* Ni at the (10-13)[1-210] symmetric tilt grain boundary in hcp Ru, substituting for Ru 2.6 Å from the boundary plane, one solute atom per 0.67 nm²: r2SCAN (remark: this method missed its lab check) segregation energy from a substitutional site in bulk Ru (negative if bound) -0.03 eV
* Mg at the Ru/TiN coincidence phase boundary, (0001) plane of Ru against the Ti-terminated (111) plane of TiN, A = 1.01 nm² per solute, coincidence lattice of 16:13 surface meshes, azimuthal rotation 13.9°, TiN strained by 0.3% and 0.3%: r2SCAN (remark: not checked against measurements; an idealized interface, with no sites tried inside the TiN) segregation energy from a substitutional site in bulk Ru (negative if bound) (most stable site) -0.34 eV